First-principles data

Compound; Space group; Method; Absorption of a small sphere in water (400 to 700 nm) [μm²/μm³]; Absorption of a small sphere in water (700 to 1350 nm) [μm²/μm³]
CaY4Bi5; Immm, #71; r2SCAN+rVV10; 13; 7.4
Ca2MgPd2Ga5; P4/mbm, #127; r2SCAN; 18; 3.8
BaPd2SnAs; I4/mmm; r2SCAN; 28; 8.1
ruthenia (RuO2); Pbcn, #60; r2SCAN; 25; 6.6
SnSbP; Cm, #8; r2SCAN+rVV10; 11; 2.9
Sr2FeSnO6; P4/mmm; r2SCAN+U; 10; 9.4
Ni3InTe2; I4/mmm, #139; r2SCAN; 19; 6.5
RbPt3; Pmmn, #59; r2SCAN; 13; 2.7
Ca2Ag5Zn4; Immm, #71; r2SCAN; 23; 3.4
Y7Rh2Se2; Imm2, #44; r2SCAN; 19; 6.8
Mg8Rh2Ga; C2/m, #12; r2SCAN; 14; 3.7
Nb4BSe5; C2/m, #12; r2SCAN; 15; 3.4